Computed values

one adsorbed cobalt atom at a step with a triangular microfacet (B type) on the (111) surface of silver by transition-state theory on PBEsol with r²SCAN+rVV10's prefactor (remark: the same calculation in r2SCAN+rVV10 missed its lab check on barriers) → rate per path of hopping along the step's foot (25 °C) 3.5e+06 s⁻¹, rate per path of hopping along the step's foot (100 °C) 5.1e+07 s⁻¹, rate per path of hopping along the step's foot (250 °C) 1.1e+09 s⁻¹, rate per path of hopping along the step's foot (400 °C) 6.1e+09 s⁻¹
single Pd adatom at a square-microfacet (A-type) step on the Ir(111) surface by transition-state theory on RPBE with r²SCAN+rVV10's prefactor (remark: the same calculation in r2SCAN+rVV10 missed its lab check on barriers) → rate per path of hopping along the step's foot (25 °C) 940 s⁻¹, rate per path of hopping along the step's foot (100 °C) 85000 s⁻¹, rate per path of hopping along the step's foot (250 °C) 1.5e+07 s⁻¹, rate per path of hopping along the step's foot (400 °C) 2.5e+08 s⁻¹
one adsorbed tin atom at a step with a triangular microfacet (B type) on the (0001) surface of hafnium by transition-state theory on RPBE with PBEsol's prefactor (remark: the same calculation in r2SCAN+rVV10 missed its lab check on barriers; the program warned about an electronic state) → rate per path of hopping along the step's foot (25 °C) 6.2e+07 s⁻¹, rate per path of hopping along the step's foot (100 °C) 4.8e+08 s⁻¹, rate per path of hopping along the step's foot (250 °C) 5e+09 s⁻¹, rate per path of hopping along the step's foot (400 °C) 1.8e+10 s⁻¹
single Mn adatom at a square-microfacet (A-type) step on the Ru(0001) surface by transition-state theory on r²SCAN+rVV10 with PBEsol's prefactor (remark: this method missed its lab check on barriers; the slab's magnetism may be an artefact) → rate per path of hopping along the step's foot (25 °C) 41000 s⁻¹, rate per path of hopping along the step's foot (100 °C) 1.7e+06 s⁻¹, rate per path of hopping along the step's foot (250 °C) 1.2e+08 s⁻¹, rate per path of hopping along the step's foot (400 °C) 1.2e+09 s⁻¹
single Pt adatom at a close-packed step of Nb(110) by transition-state theory on r²SCAN+rVV10 with PBEsol's prefactor (remark: this method missed its lab check on barriers; the slab's magnetism may be an artefact) → rate per path of hopping along the step's foot (25 °C) 1100 s⁻¹, rate per path of hopping along the step's foot (100 °C) 74000 s⁻¹, rate per path of hopping along the step's foot (250 °C) 9.5e+06 s⁻¹, rate per path of hopping along the step's foot (400 °C) 1.4e+08 s⁻¹
single Mg adatom at a square-microfacet (A-type) step on the Cu(111) surface by transition-state theory on r²SCAN+rVV10 (remark: this method missed its lab check on barriers) → rate per path of hopping along the step's foot (25 °C) 7.6e+09 s⁻¹, rate per path of hopping along the step's foot (100 °C) 2.6e+10 s⁻¹, rate per path of hopping along the step's foot (250 °C) 1.1e+11 s⁻¹
single Hf adatom at a square-microfacet (A-type) step on the Os(0001) surface by transition-state theory on PBEsol with r²SCAN+rVV10's prefactor (remark: the same calculation in r2SCAN+rVV10 missed its lab check on barriers) → rate per path of hopping along the step's foot (25 °C) 0.047 s⁻¹, rate per path of hopping along the step's foot (100 °C) 27 s⁻¹, rate per path of hopping along the step's foot (250 °C) 38000 s⁻¹, rate per path of hopping along the step's foot (400 °C) 2.1e+06 s⁻¹
one adsorbed indium atom at a step with a triangular microfacet (B type) on the (111) surface of platinum by transition-state theory on r²SCAN+rVV10 with PBEsol's prefactor (remark: this method missed its lab check on barriers; the slab's magnetism may be an artefact) → rate per path of hopping along the step's foot (25 °C) 3.3e+07 s⁻¹, rate per path of hopping along the step's foot (100 °C) 2.9e+08 s⁻¹, rate per path of hopping along the step's foot (250 °C) 3.4e+09 s⁻¹, rate per path of hopping along the step's foot (400 °C) 1.3e+10 s⁻¹
one adsorbed bismuth atom at a step with a triangular microfacet (B type) on the (111) surface of rhodium by transition-state theory on r²SCAN+rVV10 with PBEsol's prefactor (remark: this method missed its lab check on barriers; the slab's magnetism may be an artefact) → rate per path of hopping along the step's foot (25 °C) 390 s⁻¹, rate per path of hopping along the step's foot (100 °C) 32000 s⁻¹, rate per path of hopping along the step's foot (250 °C) 4.7e+06 s⁻¹, rate per path of hopping along the step's foot (400 °C) 7.6e+07 s⁻¹
a single Mg adatom at a B step (with a triangular microfacet) of Mg(0001) by transition-state theory on RPBE with r²SCAN+rVV10's prefactor (remark: the same calculation in r2SCAN+rVV10 missed its lab check on barriers) → rate per path of hopping along the step's foot (25 °C) 8.3e+09 s⁻¹, rate per path of hopping along the step's foot (100 °C) 2.6e+10 s⁻¹, rate per path of hopping along the step's foot (250 °C) 9.7e+10 s⁻¹
single Au adatom at a square-microfacet (A-type) step on the Pd(111) surface by transition-state theory on RPBE with PBEsol's prefactor (remark: the same calculation in r2SCAN+rVV10 missed its lab check on barriers; the slab's magnetism may be an artefact) → rate per path of hopping along the step's foot (25 °C) 5.6e+06 s⁻¹, rate per path of hopping along the step's foot (100 °C) 7.6e+07 s⁻¹, rate per path of hopping along the step's foot (250 °C) 1.5e+09 s⁻¹, rate per path of hopping along the step's foot (400 °C) 7.6e+09 s⁻¹
a single Al adatom at an A step (with a square microfacet), with Mg in every second site of its edge, of Al(111) by transition-state theory on PBEsol with r²SCAN+rVV10's prefactor (remark: the same calculation in r2SCAN+rVV10 missed its lab check on barriers; the adatom is metastable, as it's lower once it enters or rearranges the surface; the added element's arrangement is assumed; the prefactor is assumed, and may be tenfold off) → rate per path of hopping along the step's foot (25 °C) 2.7e+07 s⁻¹, rate per path of hopping along the step's foot (100 °C) 2.9e+08 s⁻¹, rate per path of hopping along the step's foot (250 °C) 4.4e+09 s⁻¹, rate per path of hopping along the step's foot (400 °C) 2e+10 s⁻¹
single In adatom at a close-packed step of Ta(110) by transition-state theory on RPBE with PBEsol's prefactor (remark: the same calculation in r2SCAN+rVV10 missed its lab check on barriers) → rate per path of hopping along the step's foot (25 °C) 1.6e+09 s⁻¹, rate per path of hopping along the step's foot (100 °C) 6.4e+09 s⁻¹, rate per path of hopping along the step's foot (250 °C) 3.2e+10 s⁻¹, rate per path of hopping along the step's foot (400 °C) 7.7e+10 s⁻¹